Computed values

When NiCu3Te2Se2 (space group Cmm2) is calculated with DFT (r2SCAN), the formation energy is -0.13 eV per atom.